Computed values

Calculations on gaseous Ir(PF3)2 (name: bis(trifluorophosphine)iridium) with ωB97X-D3(BJ) yield a zero-point energy of 0.589 eV.
With ωB97X-D3(BJ), we obtain for gaseous Si(OMe)3 (name: trimethoxosilicon) a zero-point energy of 3.492 eV.
Calculations on gaseous Rh(PF3)⁺ (triplet, cation of: (trifluorophosphine)rhodium) with ωB97X-D3(BJ) yield a zero-point energy of 0.294 eV, a lowest harmonic wavenumber of 156 cm-1 and a highest harmonic wavenumber of 1003 cm-1.
Calculations on gaseous Sc(MeCp) (name: (methylcyclopentadienyl)scandium) with ωB97X-D3(BJ) yield a zero-point energy of 3.041 eV.